DFT results

1. IrPtO₄ (space group Cmmm), N replacing O (N_{O}) (next to 1 Ir and 2 Pt), 1/16 substitution: PBEsol density of states within about 0.4 eV of the Fermi level 0.517 states/eV per atom